Computed values

Ba$_4$Hf$_3$O$_{10}$ [#139] | Boltzmann equation in r2SCAN | fraction of the phonon thermal conductivity carried by interband tunneling at 300 K (r2SCAN BTE): 10.92 % | lattice thermal conductivity anisotropy κ$_{max}$/κ$_{min}$ at 300 K (r2SCAN): 1.89 | r2SCAN phonon thermal conductivity κ$_{ph}$ in the direction of poorest heat conduction at 300 K: 2.83 W/mK | mean relative phonon linewidth at 300 K (r2SCAN): 2.6 % | κ$_l$,avg (300 K, phonon BTE, r2SCAN): 4.51 W/mK
CuInTeS [#24] | Boltzmann equation in r2SCAN | fraction of the phonon thermal conductivity carried by interband tunneling at 300 K (r2SCAN BTE): 1.58 % | ratio of κ$_L$ in the most conductive direction to that in the least conductive at 300 K (Boltzmann transport, r²SCAN): 1.27 | r2SCAN phonon thermal conductivity κ$_{ph}$ in the direction of poorest heat conduction at 300 K: 4.52 W/mK | r2SCAN Boltzmann-equation mean phonon linewidth relative to frequency at 300 K: 2.28 % | κ$_l$,avg (300 K, phonon BTE, r2SCAN): 5.24 W/mK
Mg2Al2Se5 [P-3m1] | Boltzmann equation in r2SCAN+rVV10 | fraction of the phonon thermal conductivity carried by interband tunneling at 300 K (r2SCAN BTE): 1.98 % | r2SCAN+rVV10 anisotropy ratio (max/min) of the lattice thermal conductivity at 300 K: 7.79 | κ$_{lat}$ along the lowest-conductivity axis (T = 300 K, BTE, r²SCAN): 1.07 W/mK | r2SCAN+vdW average phonon linewidth-to-frequency ratio at 300 K: 1.9 % | κ$_l$,avg (300 K, phonon BTE, r2SCAN): 5.92 W/mK
FeSi-type OsSi [P213] | Boltzmann equation in r2SCAN | fraction of the phonon thermal conductivity carried by interband tunneling at 300 K (r2SCAN BTE): 0.46 % | ratio of κ$_L$ in the most conductive direction to that in the least conductive at 300 K (Boltzmann transport, r²SCAN): 1.00 | κ$_{lat}$ along the lowest-conductivity axis (T = 300 K, BTE, r²SCAN): 18.01 W/mK | r2SCAN Boltzmann-equation mean phonon linewidth relative to frequency at 300 K: 0.48 % | orientationally averaged κ$_{lat}$ at 300 K from r2SCAN: 18.01 W/mK